monoclinic ScAs3S6 [P21/m]
functional: r²SCAN+rVV10
elastic constant C11: 44.9 GPa
elastic constant C12: 24.0 GPa
elastic constant C13: 17.2 GPa
elastic constant C22: 116 GPa
elastic constant C23: 21.4 GPa
elastic constant C33: 25.0 GPa

Ca2In [Pnma]
functional: r²SCAN
elastic constant C44: 22.4 GPa
elastic constant C55: 10.5 GPa
elastic constant C66: 21.6 GPa